First-principles data

crystal & space group & case & functional & remark & result \\
\hline
amorphous Si2N2O & - & one Ar atom, at one cell's lowest site, centred 3.21 Å from the nearest atom of the undisturbed glass, closest contact Ar to O 3.23 Å & PBE0-D3(BJ) on r2SCAN+rVV10 geometries & not checked against measurements; a learned potential made the glass & E_sol (vs. free gas, < 0 if bound) -0.27 eV \\
hexagonal tantalum disilicide (TaSi2) & P6222, #180 & cobalt on the tantalum site & PBEsol on r2SCAN geometries & not checked against measurements & heat of solution of cobalt (references: bulk Co and bulk Ta) 1.88 eV \\
cubic purple plague (AuAl2) & Fm-3m, #225 & H bound to the Al vacancy, H next to 1 Au and 1 Al, including the vacancy's formation, H taken from H2 gas, removed Al referred to the pure element & DFT-r2SCAN & not checked against measurements & heat of solution without zero-point correction 2.23 eV; solution energy E_sol including zero-point energy 2.25 eV \\
Ca interstitial in hydrogenated amorphous silicon carbonitride (a-SiCN:H, 39 at.% H) & - & charge +1, Fermi level at mid-gap, mean over cells' lowest sites & PBEsol on r2SCAN geometries & not checked against measurements; the glass is a bond-switching model; charge or spin leaves the guest in some cells; the glass settled further in some cells & insertion energy relative to bulk Ca 0.13 eV; incorporation energy relative to an isolated Ca atom -1.97 eV \\